Simulation summary

crystal, symmetry, theory, result
MnHfO₄, "P2/c, #13", r2SCAN+U, me* at 4° from [101̄] 1.4 m0; me* at 7° from [101] 2.3 m0; conduction-band effective mass along b 4.6 m0
ZnC₄O₄·2H₂O, "C2/c, #15", r²SCAN, electron mass 16° off the ab-plane normal 6.5 m0; electron effective mass at 16° from the a axis 8.7 m0; conduction-band effective mass along b 28 m0
Sr₇Zr(BO₃)₆, "R3̄, #148", r²SCAN, electron effective mass in the ab plane 2.1 m0; effective electron mass in the c direction 3.0 m0
Rb₃ScNp₂S₆, "C2/m, #12", r2SCAN+rVV10, conduction-band effective mass along b 0.34 m0; electron effective mass at 2° from the a axis 0.37 m0; electron mass 2° off the ab-plane normal 0.82 m0
NaLa₂InSe₄, "P2/m, #10", r2SCAN+rVV10, me* at 3° from [101̄] 0.73 m0; conduction-band effective mass along b 0.75 m0; me* at 2° from [101] 0.86 m0
β-NaCaAlF₆, -, r²SCAN, electron effective mass in the ab plane 0.58 m0; effective electron mass in the c direction 0.59 m0
Sn₃S₂I₂, "C2/m, #12", r2SCAN+rVV10, conduction-band effective mass along b 0.21 m0; me* at 22° from c 0.27 m0; me* at 17° from [101] 0.39 m0
SrCuO₂(O₂), "P1̄, #2", r²SCAN, me* at 32° from c 1.7 m0; electron effective mass at 30° from the a axis 2.3 m0
K₂CeUN₄, "P2/m, #10", r²SCAN, electron mass 8° off the ab-plane normal 4.7 m0; conduction-band effective mass along b 5.1 m0; electron effective mass at 8° from the a axis 6.6 m0
Cs2Se5, C2/m, r2SCAN+rVV10, effective electron mass at 8° to the a* axis 0.32 m0; me* at 8° from c 0.49 m0; conduction-band effective mass along b 1.6 m0
Na₂Ti₃O₇, "P2₁/m, #11", r²SCAN, conduction-band effective mass along b 1.3 m0; effective electron mass in the c direction 35 m0
BaBiTaO6, P-31c, r²SCAN, electron effective mass in the ab plane 0.45 m0; effective electron mass in the c direction 7.1 m0
PoO(SeO₃), "Ima2, #46", r²SCAN, electron effective mass along a 0.24 m0; effective electron mass in the c direction 0.71 m0; conduction-band effective mass along b 1.2 m0
Ba₂AlO₃F, "P4/nmm, #129", r²SCAN, electron effective mass in the ab plane 0.48 m0; effective electron mass in the c direction 1.2 m0
AcH(CN₂), "P2₁/m, #11", r²SCAN, conduction-band effective mass along b 0.89 m0; me* at 15° from c 0.93 m0; effective electron mass at 15° to the a* axis 1.7 m0
Ca₅Mn₈O₁₃, "R3m, #160", r2SCAN+U, electron effective mass in the ab plane 0.34 m0
Rb₂ReO₄, "C2/m, #12", r²SCAN, conduction-band effective mass along b 3.2 m0; electron mass 21° off the ab-plane normal 10 m0; me* at 2° from [101̄] 13 m0
RbCoScCl₆, "C2, #5", r2SCAN+U+rVV10, conduction-band effective mass along b 13 m0; electron effective mass along a 23 m0
RbCuCl₃, "C2/c, #15", r2SCAN+rVV10, electron effective mass at 17° from the a axis 7.7 m0; conduction-band effective mass along b 21 m0; electron mass 17° off the ab-plane normal 41 m0
LaZnSbO, P4/nmm, r²SCAN, electron effective mass in the ab plane 0.13 m0; effective electron mass in the c direction 2.1 m0
Tl3I2Cl, C2/c, r2SCAN+rVV10, me* at 24° from [101] 0.36 m0; conduction-band effective mass along b 0.43 m0; me* at 2° from [101̄] 0.48 m0
cavoite (CaV₃O₇), -, r2SCAN+U, effective electron mass in the c direction 6.2 m0; conduction-band effective mass along b 17 m0
hexagonal Rb₂MnF₆, -, r2SCAN+U, electron effective mass in the ab plane 9.3 m0
LiBiO₃, "Pccn, #56", r²SCAN, conduction-band effective mass along b 0.29 m0; effective electron mass in the c direction 0.30 m0; electron effective mass along a 0.37 m0